Calculated properties

A (10-10) slab of 2H-GaP (10.1 Å film) was studied in GGA-PBE, where its surface energy equals 0.6 J/m². When GaP (F-43m) is measured, the surface energy is 2 J/m² (single crystal, (111) face, indentation bend fracture).
The (100) surface of In3PAs2 (I-4m2) (4.3 Å film) was studied in r²SCAN, where its surface energy equals 0.5 J/m².
Within LDA, a (11-20) slab of ordered Cd0.2Hg0.8Te (R3m) (9.2 Å film) (remark: doubtful: it includes the strain energy of another functional's geometry) is found to have a surface energy of 0.3 J/m².
Within GGA-PBEsol, a (110) slab of half-Heusler MgCuBi (F-43m) (6.7 Å film) is found to have a surface energy of 0.8 J/m².
Within GGA-PBE, a (001) slab of ordered NiGe0.5Si0.5 (P21/m) (5.8 Å film) is found to have a surface energy of 1.3 J/m².
The (11-20) surface of YAlO3 (R-3c) (5.3 Å film) was studied in GGA-PBE (remark: doubtful: it includes the strain energy of another functional's geometry), where its surface energy equals 1.2 J/m².
A (100) slab of ordered W0.5Mo0.5Si2 (C2/m) (15.6 Å film) was studied in PET-OMAD-S (machine-learned potential), where its surface energy equals 2.4 J/m².
A (111) slab of L12 Au3Ag (7.0 Å film) was studied in AM05 (remark: doubtful: it includes the strain energy of another functional's geometry), where its surface energy equals 1.2 J/m².